DFT results

r2SCAN+rVV10 run on Si0.5Ge0.5(100)-(2×1):H (one H per dimer atom), etch step (*GeH)(*Si)2Si(OH) + H2O(g) → (*Si)2Si(OH)2 + *GeH2 (H2O breaking the Si-Ge dimer bond), attack on the 2.47 Å bond of Si, initial distances to O, Si, Si and Ge of 1.66, 2.35, 2.36 and 2.47 Å respectively, 1.22 nm² slab cell (remark: one random arrangement of the alloy) finished: zero-point correction to the activation barrier (from the adsorbed state) = -0.01 eV